At the r2SCAN+rVV10 level, an S atom (bonded to C, and to Al of the surface) of intact adsorbed COS on pristine (0001) facet of α-phase Al₂O₃ (surface coverage 0.73 nm⁻²) shows an internuclear distance of the sulfur-carbon bond of 1.72 Å, a S–Al(surf) bond length of 2.29 Å and a height along the surface normal, measured from the adsorbate-free slab's topmost heavy atom of 2.6 Å.